* titanium on the zinc site near the interface of a-HfO2 on a-InGaZn4O7, within non-crystalline InGaZn4O7, 2.0 Å from interface no. 1: HISS (remark: one site in one model; shallow levels aren't counted) stable charge across the gap of amorphous InGaZn4O7 2 e
* missing O atom with F added, near the boundary of amorphous Al2O3 on amorphous InGaZn4O7, within non-crystalline Al2O3, 0.1 Å from interface no. 1: HSE06 (remark: one site in one model; shallow levels aren't counted) stable charge across the gap of amorphous InGaZn4O7 1 e